Simulation summary

[MS0] CaAg2GaGe in I4mm: formation energy = -0.38 eV per atom